DFT results

compound; case; functional; remark; result
a 4-atom Mg cluster on α-cristobalite SiO2(101) with 2.4 OSiMe3 and 2.4 OH per nm²; lowest form found, unreacted with the surface; rev-vdW-DF2; the same calculation in r2SCAN+rVV10 missed its lab check; "energy per atom relative to the bulk metal 1.03 eV; binding energy per atom against free atoms (positive if bound) 0.34 eV"
decomposition of SiHCl3* to SiCl3* + H* over silicon-terminated tetragonal MoSi2(112) with preadsorbed fluorine (14.5 atoms/nm²); surface cell area 1.24 nm²; harmonic transition-state theory on RPBE//rev-vdW-DF2; "the surface itself rearranges; the layer has a lower arrangement that the search missed; the layer rearranges into a higher form than its reference, and a lower one may exist; may include a further rebuilding of the surface; may be too fast, as any rise to the separated fragments isn't counted; the reactant is unbound in this method, so this means little"; "log10 of the forward rate constant in s⁻¹ (200 °C) -11.4; log10 of the forward rate constant in s⁻¹ (300 °C) -7.3; log10 of the forward rate constant in s⁻¹ (400 °C) -4.4"
the gas-phase reaction Ru(Me-amd)3 + H2O → Ru(OH)(Me-amd)2 + HMe-amd; Me-amd: N,N'-dimethylacetamidinato; transition-state theory on ωB97M(2)//PBE0-D3(BJ); "not checked against measurements; the saddle lies below the separated products; the barrier from the reactants' complex may be much higher"; "log10 of the rate per molecule in s⁻¹ under 100 Pa of the co-reactant (200 °C) -1.9; log10 of the rate per molecule in s⁻¹ under 100 Pa of the co-reactant (300 °C) 0.2; log10 of the rate per molecule in s⁻¹ under 100 Pa of the co-reactant (400 °C) 0.6"
interstitial hydrogen near the interfaces of Si3N4 with the two polar faces of GaN; z = 2.5 Å into the GaN from interface 2, GaN N face (000-1) against Si3N4, coordination 1 N (q = +1) and 2 Ga (q = -1); HSE06; "one site in one model; one charge is only metastable; the H stays a proton, with its electrons on the stack's own atoms; this method missed its lab check; includes rebonding"; "vertical level above valence band of GaN (charge 0 to +1) 2.01 eV; relaxation energy after the vertical transition (charge 0 to +1) 1.35 eV; mass-weighted displacement ΔQ between the charge states (+1/0) 9.4 amu^½ Å"
amorphous GaZnO_x (Ga/Zn = 1/2); "O atom (bonded to 4 Zn; 2.81 Å from the defect) at an O vacancy with one H 3.9 Å away (charge -1; as H on metal; the missing O was bonded to 1 Ga and 3 Zn; the metals nearest to the vacant site are Zn at 1.5 Å, Zn at 1.6 Å, Zn at 1.8 Å, Zn at 2.0 Å and Zn at 3.3 Å)"; r2SCAN; "not checked against measurements; a learned potential made the glass; metals trap two of the electrons, and in HSE06 such forms are almost never as stable as charge +1; without the cell's charged background, about 0.2 eV higher per unit of positive charge; with the core hole its sign may differ"; "initial-state O 1s binding-energy shift (relative to its element's mean in the defect-free film) 0.08 eV; initial-state O 1s binding-energy shift (relative to the same atom without the defect) 0.15 eV"
3C-gallium phosphide; Mg-vacancy pair (Mg_Ga–V_P), charge -2, atom: Ga with 3 P at 2.43 to 2.52 Å and 1 Mg at 2.87 Å, 2.0 Å from the defect; HSE06 ΔSCF on r2SCAN geometries; "such values missed their lab check, which had only other elements; one k-point can split like atoms by about 0.3 eV"; core-level Ga 2p binding-energy shift (relative to the perfect crystal) -1.43 eV
substitutional H at a top-layer Si site of the Si-terminated IrSi(011) surface; b<a<c, H to one side of the vacancy, vacancy creation included; r2SCAN+rVV10 on rescaled rev-vdW-DF2 geometries; the same calculation in rev-vdW-DF2 missed its lab check on pure metals; substitution energy (H taken from gaseous ½ H2, Si returned to solid Si) 1.71 eV
bond-breaking step H2O* → OH* + hydrogen adatom on ruthenium (10-15) with a preadsorbed C2H5 density of 5.9 nm⁻²; surface cell area 1.35 nm²; RPBE//rev-vdW-DF2; "the layer has a lower arrangement that the search missed; the search may have missed a lower arrangement of the layer; the reactant is unbound in this method, so this means little"; activation barrier from the adsorbed reactant 1.04 eV